When the (101) facet of Mn2Pd3 (I4/mmm, tetragonal) (9.0-Å-thick slab) is calculated with TM (remark: not the ground state; doubtful: it includes the strain energy of another functional's geometry), the E_surf is 2.11 J m⁻².
We ran r2SCAN on neutral interstitial B (B_i) in Sr2Pd5P2 (P4/mmm, tetragonal) (pure-element reservoirs, 36-atom supercell) and found that its E_f is 0.45 eV.
When the (10-10) facet of Mg5Zn (R32, rhombohedral) (4.6-Å-thick slab) is calculated with HISS, the work function Φ is 3.52 eV.
When As incorporated on the P sublattice (As_P) (site 6 of 6) in InGa2P3 (Pm, monoclinic) (site fraction 1/12) is calculated with PBEsol, the substitutional energy is 0.20 eV.
We ran r2SCAN on the (001) surface of BaPdGe (P213) (13.5 Å film) and found that its theoretical bandgap energy is 0.00 eV.
When a neutral N vacancy (next to 2 Ta and 2 Zr) in ZrTa2N4 (Cmcm) (42-atom cell) is calculated with r2SCAN, the D(E) averaged from about 0.4 eV below to about 0.4 eV above E_F is 0.338 states/eV per atom.
When a neutral Si monovacancy (V_Si) (site 2 of 3) in ordered Sn0.1Si0.9 (I-4, tetragonal) (Sn-rich limit, 30-atom supercell) is calculated with TPSS (remark: doubtful: it includes the strain energy of another functional's geometry), the E_f is 2.86 eV.
We ran LDA on SbAsP6 (R3, rhombohedral) (remark: doubtful) and found that its m_e* is 0.39 m₀.
We ran HSE06 on a neutral Rh monovacancy (V_Rh) in ScRhGa5 (P4/mmm, tetragonal) (pure-element reservoirs, 28-atom supercell) (remark: doubtful: it includes the strain energy of another functional's geometry) and found that its E_f is 2.75 eV.
When Y incorporated on the Sr sublattice (Y_Sr) in Sr2OsO6 (P-3, trigonal) (site fraction 1/6) is calculated with MACE-MPA-0+D3(BJ) (machine-learned potential), the substitutional energy is -1.74 eV.
When the (101) facet of Sr3Ga2O6 (I4/mmm, tetragonal) (7.6-Å-thick slab) is calculated with PBEsol, the electron affinity is 3.40 eV.
We ran HSE06 on the (11-20) surface of RbLuO2 (P63/mmc) (8.5 Å film) and found that its theoretical minimum direct energy gap is 2.743 eV.
We ran r2SCAN on Nb2O3 (R-3) (remark: doubtful: the gap is so narrow that the bands may be inverted) and found that its m_e* is 3.76 m₀.
When the (11-20) facet of Be2Hf (P6/mmm, hexagonal) (11.3-Å-thick slab) is calculated with r2SCAN+SOC, the D(E) averaged from about 0.2 eV below to about 0.2 eV above E_F is 0.801 states/eV per atom.
We ran HSE06 on BaIrSbO6 (P312, trigonal) and found that its m_e* is 2.13 m₀.
When P incorporated on the Se sublattice (P_Se) (site 2 of 3) in Cd6S2Se3Te (Cm, monoclinic) (site fraction 1/9) is calculated with HSE06, the theoretical largest energy gap near the Fermi level is 1.161 eV and the theoretical E_LUMO − E_HOMO is 0.000 eV.
We ran rMS-RPBEl on the (100) surface of SrZnGa2Sn (Imm2) (4.5 Å film) (remark: doubtful: it includes the strain energy of another functional's geometry) and found that its E_surf is 0.59 J m⁻².
When the (100) facet of CeRuSi3 (I4mm, tetragonal) (8.3-Å-thick slab) is calculated with PBEsol, the E_surf is 1.61 J m⁻².
We ran SOGGA on P incorporated on the As sublattice (P_As) in Sc3AsS2 (P-3m1, trigonal) (site fraction 1/4) and found that its D(E) averaged from about 0.4 eV below to about 0.4 eV above E_F is 0.412 states/eV per atom.
We ran r2SCAN+rVV10 on Zn incorporated on the Co sublattice (Zn_Co) in NbCo4Cu (F-43m, cubic) (site fraction 1/16) (remark: doubtful) and found that its total spin magnetic moment of the cell is 20.2 μB.
We ran optB88-vdW on the (10-10) facet of BaPd2Au (R-3m, rhombohedral) (5.3-Å-thick slab) and found that its theoretical bandgap energy is 0.00 eV.
We ran r2SCAN on the (0001) facet of MnNi3 (R-3m, rhombohedral) (10.1-Å-thick slab) and found that its net magnetization is 1.48 μ_B/atom.
When Sr2CaGa2Ge2 (Immm, orthorhombic) is calculated with r2SCAN+D3(BJ)-ATM, the D(E) averaged from about 0.4 eV below to about 0.4 eV above E_F is 0.272 states/eV per atom.
We ran PET-OMAD-S+D3(BJ) (machine-learned potential) on In2CS (P-4m2, tetragonal) and found that its elastic constant C44 is 33.80 GPa, its ν_VRH is 0.326, its v_L (polycrystal) is 4.808 km/s, its shear sound speed (polycrystalline) is 2.444 km/s and its Θ_D (elastic) is 300.3 K.
We ran rVV10 on Bi incorporated on the Te sublattice (Bi_Te) (site 2 of 2) in Ga8Te2Se5S (P1, triclinic) (site fraction 1/4) and found that its substitutional energy is 1.13 eV.
We ran rev-vdW-DF2 on the (001) surface of Ca3RhCu (Pmmn) (12.9 Å film) (remark: doubtful: it includes the strain energy of another functional's geometry) and found that its E_surf is 0.69 J m⁻².
When Pb substituting for Al (site 3 of 5) in Ba2Al7Ge (P-4m2) (1 in 28) is calculated with r2SCAN, the D(E) averaged from about 0.4 eV below to about 0.4 eV above E_F is 0.258 states/eV per atom.
When the (11-20) surface of InSnBi (P3m1) (6.8 Å film) is calculated with HSE06, the theoretical bandgap energy is 0.00 eV.
We ran HISS+SOC on the (110) facet of ScPtPdIn (F-43m, cubic) (6.9-Å-thick slab) and found that its theoretical bandgap energy is 0.00 eV.
When MoTaAs3 (C2/m, monoclinic) is calculated with MACE-MPA-0 (machine-learned potential), the VRH shear modulus G is 74.55 GPa, the modulus of elasticity (Hill average) is 187.7 GPa, the largest normal-mode wavenumber at the simulation cell's Brillouin-zone center is 245.4 cm-1, the ν_VRH is 0.259, the v_L (polycrystal) is 5.008 km/s and the shear sound speed (polycrystalline) is 2.856 km/s.
When the (001) surface of Pd2AsSe (P21/c) (11.4 Å film) is calculated with AM05 (remark: doubtful: it includes the strain energy of another functional's geometry), the E_surf is 0.94 J m⁻².
We ran rVV10 on a neutral Cl monovacancy (V_Cl) (site 2 of 3) in WCl4 (C2/m, monoclinic) (supercell size: 40 atoms) and found that its total spin magnetic moment of the cell is 1 μB and its maximum local spin moment is 0.223 μB.